Calculated properties

[r2SCAN] tetragonal CuSrO₂: modulus of rigidity = 74 GPa, elastic modulus = 185 GPa
[r²SCAN+rVV10 with HSE06 band edges] trigonal SiO₂(011̄1)/PbS(110): valence band offset Ev(SiO₂) − Ev(PbS) = -3.57 eV, conduction band offset Ec(SiO₂) − Ec(PbS) = 3.85 eV
[r²SCAN+rVV10 with HSE06 band edges] Pm-3m SmRh(100) on Fm-3m Li3Sb(100) (remark: this method failed a lab check: a barrier's change between two metals on one substrate; 4f levels left out): Schottky barrier height for electrons = 0.597 eV, Schottky barrier height for holes = 0.432 eV
[r²SCAN+rVV10] Fm-3m CaF2(110) on Pnma CaSnO3(010), fit 2: separation work = 1.15 J/m^2, minimum distance across the interface d_min = 2.08 angstrom, interface dipole Δ = -1.26 eV
[r²SCAN+rVV10 with HSE06 band edges] CaS(100)/RbTmS₂(0001) (remark: 4f levels left out): valence band offset Ev(CaS) − Ev(RbTmS₂) = -2.99 eV, conduction band offset Ec(CaS) − Ec(RbTmS₂) = -2.78 eV
[r²SCAN+rVV10] HfGe₂(001) on BaO₂H₂(101̄) (remark: this method failed a lab check: work of separation): separation work = 1.06 J/m^2
[r2SCAN] monoclinic TiCuTlTe₃ (space group P2₁/m, no. 11): density = 6.93 g/cm3, decomposition energy (negative if stable) = 5 meV atom⁻¹, energy of cohesion = 3.47 eV per atom
[r²SCAN+rVV10] t-HfO₂(001) on triclinic HfZrO₄(001) [baddeleyite (001)]: separation work = 3.66 J/m^2, minimum distance across the interface d_min = 2.13 angstrom, interface dipole Δ = 0.0401 eV
[r²SCAN+rVV10 with HSE06 band edges] GaP(110)/AlGaN₂(100) [wurtzite (11-20)], coincidence cell 2: valence band offset Ev(GaP) − Ev(AlGaN₂) = 1.86 eV, conduction band offset Ec(GaP) − Ec(AlGaN₂) = -0.312 eV
[r²SCAN+rVV10 with HSE06 band edges] P42/mnm SnO2(100) on P3121 GaPO4(0001), fit 2: valence band offset Ev(SnO₂) − Ev(GaPO₄) = 0.874 eV, conduction band offset Ec(SnO₂) − Ec(GaPO₄) = -2.99 eV
[r²SCAN+rVV10] Li₃Sb(110) on zinc-blende BN(110): separation work = 0.752 J/m^2, minimum distance across the interface d_min = 2.03 angstrom, interface dipole Δ = -0.779 eV
[r2SCAN] Y2O2(O2) (space group P31m): formation energy from the elements = -3.19 eV per atom
[r2SCAN] trigonal AlMn₂W₃ (space group P3̄m1, no. 164): compression modulus = 197 GPa
[r²SCAN+rVV10 with HSE06 band edges] Fm-3m ThO2(111) on P-3m1 La2O3(0001): valence band offset Ev(ThO₂) − Ev(La₂O₃) = 0.145 eV, conduction band offset Ec(ThO₂) − Ec(La₂O₃) = 0.902 eV
[r²SCAN with HSE06 band edges] Li/ZnS(110) (remark: this method failed a lab check: a barrier's change between two contacts on one III–V crystal; this method failed a lab check: a barrier's change between two nitrides or other such compounds on Si or Ge): Schottky barrier height for electrons = -0.00530 eV, Schottky barrier height for holes = 3.36 eV
[r²SCAN+rVV10] Fm-3m Au(111) on F-43m ZnS(110), fit 2: minimum distance across the interface d_min = 2.46 angstrom, interface dipole Δ = 0.105 eV